Task: estimate the DFT-r2SCAN result for the (11-20) facet of CrMo2CN2 (P-6m2) (8.5 Å thin film).
Answer: computed energy gap 0.0 eV

Q: What does DFT-PBEsol give for the (100) surface of Si3C2Ge (Pmn21) (6.2 Å film)?
A: The computed smallest valence-to-conduction band gap at the same k-point is 0.463 eV.

Task: estimate the r2SCAN+D3(BJ) result for ordered ZrBr1.5Cl1.5 (P-62m).
Answer: a 6.613 Å and lattice constant c 6.172 Å

Q: What does DFT-r2SCAN give for the (10-10) facet of cadmium cobalt fluoride CdCo2F6 (P-31m) (13.4 Å thin film) (remark: doubtful: the cell isn't fully relaxed)?
A: The net magnetic moment μ is 0.7 μ_B/atom.

Q: What does DFT-r2SCAN give for intermetallic Ca4ZrPd5 (P4/mmm)?
A: The a is 3.429 Å, the lattice constant c is 17.89 Å, the density is 6.186 g/cm^3, the average nearest-neighbour interatomic distance is 2.961 Å and the shortest nearest-neighbor distance is 2.820 Å.

Task: estimate the DFT-HSE06 result for the (010) surface of MgCd2Te3 (Cc) (13.7 Å film).
Answer: ionization potential (IP) 5.9 eV

Q: What does r2SCAN+SOC give for the (010) surface of Zr2Mo3Ge4 (P21/c) (10.2 Å film)?
A: The D(E) averaged from about 0.2 eV below to about 0.2 eV above E_F is 0.572 states/eV per atom.

Q: What does r2SCAN+rVV10 give for intermetallic NiAuSn3 (P21/c)?
A: The formation energy from the elements is -0.1 eV/atom.

Q: What does DFT-r2SCAN give for intermetallic Fe2Co3Ni2 (C2/m)?
A: The formation energy from the elements is 0.0 eV/atom.

Q: What does DFT-r2SCAN give for Sn2TiO4 (P42/mbc)?
A: The formation energy from the elements is -2.2 eV/atom.

Task: estimate the BEEF-vdW result for Fe substituting for Ni (site 1 of 5) in MoMnNi14 (P4/mmm) (1 in 28) (remark: doubtful: it includes the strain energy of another functional's geometry).
Answer: energy of substitution -0.4 eV

Task: estimate the DFT-r2SCAN result for an isolated sheet of Hf3S5Te (P31m) (number of layers: 2) (remark: doubtful).
Answer: ionization potential (IP) 6.1 eV

Task: estimate the DFT-PBEsol result for Cl substituting for F (next to 1 Co) in BiCo2F9 (P321) (1 in 27) (remark: not the ground state).
Answer: energy of substitution 2.0 eV

Task: estimate the DFT-PBEsol result for intermetallic Pd2Au7 (P-31m).
Answer: D(E) averaged from about 0.4 eV below to about 0.4 eV above E_F 0.363 states/eV per atom

Q: What does DFT-HSE06 give for a neutral Rh vacancy (4-fold site) in Ba2Rh3IrSn4 (P-4m2) (30-atom cell)?
A: The D(E) averaged from about 0.4 eV below to about 0.4 eV above E_F is 0.455 states/eV per atom.

Task: estimate the PET-OMat-S (machine-learned potential) result for the neutral As vacancy (site 2 of 2) in Ga4NAs3 (Amm2) (32-atom simulation cell, with respect to the elemental phases).
Answer: energy of formation 1.6 eV

Task: estimate the r2SCAN+SOC result for the (001) surface of SrPd4Si2 (P42/mnm) (5.6 Å film).
Answer: D(E) averaged from about 0.2 eV below to about 0.2 eV above E_F 0.371 states/eV per atom

Q: What does evGW0@r2SCAN give for the neutral O vacancy (next to 1 Ge and 2 Sn) in HfSn2GeO8 (P-4m2) (24-atom supercell)?
A: The computed largest E_g near the Fermi energy is 2.959 eV and the computed E_gap (HOMO-LUMO) is 2.959 eV.

Task: estimate the HSE12s result for the (100) facet of indium phosphide (P42/mnm) (17.9 Å thin film).
Answer: computed smallest valence-to-conduction band gap at the same k-point 1.783 eV
Experiment gives bulk InP (sphalerite, F-43m) a band gap of 1.35 eV (at Γ).

Task: estimate the HSEsol result for the (110) facet of intermetallic La2IrPd (P4/mmm) (5.0 Å thin film) (remark: doubtful).
Answer: D(E) averaged from about 0.2 eV below to about 0.2 eV above E_F 0.442 states/eV per atom

Task: estimate the DFT-PBEsol result for a (001) film of CaMgS2 (about 8 Å thick (on the ordered crystal's own axes), with Cu for the outermost Mg).
Answer: average nearest-neighbour interatomic distance 2.470 Å, thickness d from the bottommost to the topmost atom 5.445 Å and nearest-neighbour distance from a substitution site to the rest of the slab 2.322 Å

Task: estimate the DFT-r2SCAN result for the indium hafnium oxide In4Hf3O12 (P1).
Answer: formation energy from the elements -2.8 eV/atom

Task: estimate the DFT-HSE06 result for B5SbAs4 (R3m).
Answer: computed largest E_g near the Fermi energy 1.282 eV and computed E_gap (HOMO-LUMO) 1.282 eV

Task: estimate the HLE17 result for Te on the Cl site in GdWO4Cl (C2/m) (substituted fraction x = 1/4).
Answer: total magnetization of the cell 27 Bohr magnetons and maximum site-projected spin moment 6.643 Bohr magnetons